Computed values

Cd2HgZn3S6 in P3m1, +2% biaxial strain in the (10-10) plane, other dimensions held
functional: r2SCAN meta-GGA
strain energy Es: 8.424 meV atom⁻¹
mean in-plane stress (negative in compression): 2.877 GPa

Ga5AlP4As2 in P3m1, +1% uniaxial strain along [11-20]
functional: r2SCAN meta-GGA
strain energy Es: 0.832 meV atom⁻¹
stress along the uniaxial loading direction (positive for tension): 1.239 GPa

Zn2CdHgS3Se in Pm, +2.4% biaxial strain in the (001) plane
functional: DFT (PBEsol)
strain energy Es: 7.938 meV atom⁻¹
mean in-plane stress (negative in compression): 2.323 GPa

Pb3Sn3S2Se4 in P-3m1, +2.25% uniaxial strain along [1-100]
functional: rev-vdW-DF2
strain energy Es: 2.570 meV atom⁻¹
stress along the uniaxial loading direction (positive for tension): 1.305 GPa

ScBiSb2Se2Te4 in Pm, +1% biaxial strain in the (010) plane
functional: vdW-DF-C09
strain energy Es: 1.446 meV atom⁻¹
mean in-plane stress (negative in compression): 0.767 GPa

Rb2CdF4 in I4/mmm, +0.8% biaxial strain in the (001) plane
functional: DFT-LDA
strain energy Es: 0.715 meV atom⁻¹
mean in-plane stress (negative in compression): 0.781 GPa

Cu2GeTe3 (copper germanium telluride) in Imm2, +1% biaxial strain in the (010) plane
functional: PET-MAD-S 1.6 (machine-learned potential)
strain energy Es: 1.656 meV atom⁻¹
mean in-plane stress (negative in compression): 0.971 GPa

GeS2 (germanium disulfide) in P3121, -1.5% biaxial strain in the (0001) plane
functional: DFT (PBEsol)
strain energy Es: 2.007 meV atom⁻¹
mean in-plane stress (negative in compression): -0.987 GPa

GaS (gallium(II) sulfide) in R3m, -1.5% biaxial strain in the (0001) plane
functional: r2SCAN+D3(BJ)
strain energy Es: 5.060 meV atom⁻¹
mean in-plane stress (negative in compression): -2.448 GPa

AlB2N2P in I-4m2, -1.5% uniaxial strain along [001]
functional: DFT (PBEsol)
strain energy Es: 2.126 meV atom⁻¹
stress along the uniaxial loading direction (positive for tension): -4.760 GPa

CdSe (cadmium selenide) in R3m, -2% uniaxial strain along [1-100]
functional: Stillinger-Weber (force field)
strain energy Es: 2.872 meV atom⁻¹
stress along the uniaxial loading direction (positive for tension): -1.655 GPa

Sn2Si2Ge in R3m, -1.6% uniaxial strain along [0001]
functional: HSE06 hybrid DFT
strain energy Es: 2.813 meV atom⁻¹
stress along the uniaxial loading direction (positive for tension): -2.127 GPa

Y2BiO2 in I4/mmm, +4.5% uniaxial strain along [100]
functional: r2SCAN+SOC
remark: doubtful
strain energy Es: 9.358 meV atom⁻¹

hexagonal yttria in P-3m1, +2.4% biaxial strain in the (0001) plane
functional: mBEEF
strain energy Es: 13.44 meV atom⁻¹
mean in-plane stress (negative in compression): 6.428 GPa

C40 chromium disilicide in P6222, -1.5% biaxial strain in the (0001) plane
functional: DFT (PBEsol)
strain energy Es: 7.702 meV atom⁻¹
mean in-plane stress (negative in compression): -7.346 GPa

AlSiCN in P3m1, -2.4% uniaxial strain along [11-20], other dimensions held
functional: r2SCAN meta-GGA
strain energy Es: 9.364 meV atom⁻¹
stress along the uniaxial loading direction (positive for tension): -12.04 GPa

CaO3 in Aea2, +0.5% biaxial strain in the (001) plane
functional: r2SCAN meta-GGA
strain energy Es: 0.244 meV atom⁻¹
mean in-plane stress (negative in compression): 0.657 GPa

Ca6S5Se in C2/m, -1% uniaxial strain along [100]
functional: r2SCAN meta-GGA
strain energy Es: 0.696 meV atom⁻¹
stress along the uniaxial loading direction (positive for tension): -0.949 GPa

wurtzite boron phosphide, +0.8% uniaxial strain along [0001]
functional: PET-OMAD-S+D3(BJ) (machine-learned potential)
strain energy Es: 1.022 meV atom⁻¹
stress along the uniaxial loading direction (positive for tension): 3.425 GPa

In4AlGaP2As4 in Cm, +1.5% biaxial strain in the (001) plane
functional: r2SCAN meta-GGA
strain energy Es: 5.023 meV atom⁻¹
mean in-plane stress (negative in compression): 2.043 GPa

CsInBr3 in Imm2, -4.5% biaxial strain in the (001) plane, other dimensions held
functional: DFT (PBEsol)
strain energy Es: 13.83 meV atom⁻¹
mean in-plane stress (negative in compression): -1.337 GPa

Mg4TaNbN6 in Cm, +2.4% biaxial strain in the (100) plane
functional: PET-OMAD-S (machine-learned potential)
strain energy Es: 8.221 meV atom⁻¹
mean in-plane stress (negative in compression): 4.160 GPa

HfSnS4 in P-3m1, +1.5% biaxial strain in the (0001) plane, other dimensions held
functional: DFT-LDA
strain energy Es: 4.809 meV atom⁻¹
mean in-plane stress (negative in compression): 2.481 GPa

delafossite silver aluminate in R-3m, +0.75% biaxial strain in the (10-10) plane
functional: DFT (PBEsol)
strain energy Es: 1.453 meV atom⁻¹
mean in-plane stress (negative in compression): 3.108 GPa